gaseous BMe(OH)2 (name: dihydroxy(methyl)borane) was studied in G0W0@ωB97X-D3(BJ)//ωB97X-D3(BJ), where its binding energy of occupied level 1 (counted from the highest, with levels of like energy grouped) equals 12.2 eV, its binding energy of occupied level 2 (counted from the highest, with levels of like energy grouped) equals 12.2 eV, its binding energy of occupied level 3 (counted from the highest, with levels of like energy grouped) equals 13.5 eV, its binding energy of occupied level 4 (counted from the highest, with levels of like energy grouped) equals 13.6 eV, its binding energy of occupied level 5 (counted from the highest, with levels of like energy grouped) equals 14.0 eV and its binding energy of occupied level 6 (counted from the highest, with levels of like energy grouped) equals 14.9 eV.
gaseous CO(OH)2 (name: carbonic acid) was studied in G0W0@ωB97X-D3(BJ)//ωB97X-D3(BJ), where its binding energy of occupied level 1 (counted from the highest, with levels of like energy grouped) equals 11.8 eV, its binding energy of occupied level 2 (counted from the highest, with levels of like energy grouped) equals 12.5 eV, its binding energy of occupied level 3 (counted from the highest, with levels of like energy grouped) equals 13.5 eV, its binding energy of occupied level 4 (counted from the highest, with levels of like energy grouped) equals 15.1 eV, its binding energy of occupied level 5 (counted from the highest, with levels of like energy grouped) equals 16.7 eV and its binding energy of occupied level 6 (counted from the highest, with levels of like energy grouped) equals 17.2 eV.